Computed values

Q: What does RPBE at r²SCAN's lattice give for N on O's site in HfZrO4 [Pc] (polar orthorhombic phase, Hf and Zr in alternate (001) planes, charge +1, at a 3-fold site of O, C1 symmetry)?
A: The N–O bond length at the defect is 1.555 angstrom.

Q: What does PBEsol at r²SCAN's lattice give for a N_{O} center in β-Ga2O3 [#12] (charge state +2, 3-fold coordinated O site, C1 symmetry)?
A: The N–O bond length at the defect is 1.353 angstrom.

Q: What does RPBE at r²SCAN's lattice give for N_{O}–Ca_{Hf} in baddeleyite-type HfO2 (charge state +1, 3-fold coordinated O site, C1 symmetry)?
A: The N–O bond length at the defect is 1.277 angstrom.

Q: What does r²SCAN+rVV10 give for an N atom (in C2CoNO3; bonded to O and Co) of reacted Co(CO)3(NO) (split into C2CoNO3 (on Co and Si) and CO (on Co)) on CoSi2(111) (bare, Si-Co-Si termination) (coverage = 0.91/nm2) (remark: other products may be lower)?
A: The N–O bond length is 1.15 angstrom, the N–Co bond length is 1.65 angstrom and the height z (z = 0 at the top heavy atom of the adsorbate-free surface) is 2.5 angstrom.

Q: What does r²SCAN+rVV10 give for an N atom (bonded to O and Co, and to Si of the surface) of intact adsorbed Co(CO)3(NO) on bare Si(100), with buckled dimers (p(2×2)) (coverage 0.85 per nm²)?
A: The N–O bond length is 1.46 angstrom, the N–Co bond length is 1.87 angstrom, the bond length between adsorbate N and surface Si is 1.78 angstrom and the height z (z = 0 at the top heavy atom of the adsorbate-free surface) is 0.9 angstrom.

Q: What does RPBE at r²SCAN's lattice give for a N_{O} center in cubic In2O3 (defect charge +2, C1 point symmetry)?
A: The N–O bond length at the defect is 1.415 angstrom.

Q: What does r²SCAN+rVV10 give for an N atom (bonded to O, and to 3 Ru of the surface) of intact adsorbed NO on H/Ru(0001) (1 ML, fcc hollow) (coverage = 0.99/nm2) (remark: a bond of the surface opens)?
A: The N–O bond length is 1.20 angstrom, the shortest N–Ru bond length to the surface is 2.03 angstrom, the longest N–Ru(surf) bond length is 2.09 angstrom and the height z (z = 0 at the top heavy atom of the adsorbate-free surface) is 1.5 angstrom.

Q: What does RPBE at r²SCAN's lattice give for N_{O}–Ge_{La} in hexagonal La2O3 (charge state +2, 4-fold coordinated O site, C1 symmetry) (remark: further local modes may be missing)?
A: The N–O bond length at the defect is 1.516 angstrom.

Q: What does r²SCAN+rVV10 give for an N atom (bonded to O, and to Si and Ni of the surface) of intact adsorbed NO on bare NiSi(010), in the setting Pnma, whose b is the shortest axis (coverage 0.89 per nm²) (remark: the thin slab distorts; the surface is metastable, as it has a lower form; at best metastable, as a reacted form is lower)?
A: The N–O bond length is 1.46 angstrom, the bond length between adsorbate N and surface Si is 1.77 angstrom, the bond length between adsorbate N and surface Ni is 1.91 angstrom and the height z (z = 0 at the top heavy atom of the adsorbate-free surface) is 0.6 angstrom.

Q: What does RPBE at r²SCAN's lattice give for a N_{i} center in OZn (defect charge +1, Cs point symmetry)?
A: The N–O bond length at the defect is 1.268 angstrom.

Q: What does HSE06 at r²SCAN's lattice give for Mg on Si's site next to N on O's site in alpha-quartz SiO2 [P3221] (charge +1, C1 symmetry)?
A: The N–O bond length at the defect is 1.242 angstrom.

Task: estimate the r2SCAN result for Cl on O's site next to N on O's site in monoclinic ZrO2 [P21/c] (charge +3, at a 3-fold site of O, C1 symmetry).
Answer: N–O bond length at the defect 1.384 angstrom and total spin magnetic moment 1 μB